According to r2SCAN meta-GGA, the (331) surface plane of half-Heusler zirconium nickel stannide (space group #216) (no spin) (remark: may be polar) has an E_surf of 2.08 J m⁻².
At the r2SCAN meta-GGA level, Mn28Ni (space group I-43m) shows a maximum atomic magnetic moment μ_max of 3.90 μ_B, a magnetization of 0.00 T and a spin polarization ratio at the Fermi energy (absolute value) of 0.00 %.